Computed values

Formula  Symmetry  Case  Functional  Remark  Result
In3AlSb4  P-43m, no. 215  vacancy on the Al sublattice (V_Al), growth conditions giving the lowest defect formation energy  r²SCAN+rVV10 with HSE06 band edges  -  defect formation energy of the +3 charge state for EF at the valence band edge 2.18 eV; defect formation energy of the +2 charge state for EF at the valence band edge 2.29 eV; defect formation energy of the +1 charge state for EF at the valence band edge 1.88 eV; defect formation energy of the 0 charge state for EF at the valence band edge 2.53 eV; defect formation energy of the -1 charge state for EF at the valence band edge 2.79 eV; defect formation energy of the -2 charge state for EF at the valence band edge 3.16 eV
chalcopyrite AgAlS2  -  substitutional Mg impurity at the Al site (Mg_Al), growth conditions giving the lowest defect formation energy  r²SCAN with HSE06 band edges  -  defect formation energy of the 0 charge state for EF at the valence band edge 1.39 eV; defect formation energy of the -1 charge state for EF at the valence band edge 1.69 eV
BaAl2(P2O7)2  P-1  Mg on Al's site, in the growth that favours it most  r²SCAN with HSE06 band edges  further charges may be stable  defect formation energy of the 0 charge state for EF at the valence band edge 1.59 eV; defect formation energy of the -1 charge state for EF at the valence band edge 3.44 eV
LiTlHPO3  C2, no. 5  substitutional C impurity at the O site (C_O), Wyckoff position 4c at (0.14, 0.19, 0.27), chemical potentials set by the host's decomposition phases  r²SCAN+rVV10 with HSE06 band edges  -  defect formation energy of the +4 charge state for EF at the valence band edge 2.32 eV; defect formation energy of the +3 charge state for EF at the valence band edge 2.19 eV; defect formation energy of the +2 charge state for EF at the valence band edge 2.88 eV; defect formation energy of the +1 charge state for EF at the valence band edge 4.30 eV; defect formation energy of the 0 charge state for EF at the valence band edge 6.29 eV; defect formation energy of the -1 charge state for EF at the valence band edge 8.56 eV